Calculated properties

| crystal | space group | system | functional | remark | result |
|---|---|---|---|---|---|
| monoclinic hafnium dioxide | - | O-site S (S_O), 3-fold Hf-coordinated O site, mean distance 2.08 Å, total magnetic moment 0 μB for q = 0 and 1 μB for q = -1 | DFT (r2SCAN) | one charge would lose its carrier to a band; such energies were too low in their lab check | vertical optical transition energy for electron ionization at q = -1 0.38 eV |
| low quartz (silicon(IV) oxide) | - | Sn-vacancy pair (Sn_Si–V_O), M_tot = 1 μ_B at q = -1, M_tot = 0 μ_B at q = -2 | hybrid DFT (HSE06) | the same atoms are lower as another defect; such energies were too low in their lab check | vertical optical transition energy for electron ionization at q = -2 2.03 eV; Eem^vert (h⁺ capture, initial q = -2) 5.79 eV |
| β-Si3N4 | P63/m | As on N's site, on the N site with 3 Si neighbours at a mean 1.74 Å, net spin 0 μB at charge -2 and 1 μB at charge -3 | HISS | it has rearranged away from the named sites; one charge is never the lowest (negative U); such values missed their lab check | vertical optical transition energy for electron ionization at q = -3 1.75 eV; Eem^vert (h⁺ capture, initial q = -3) 4.87 eV |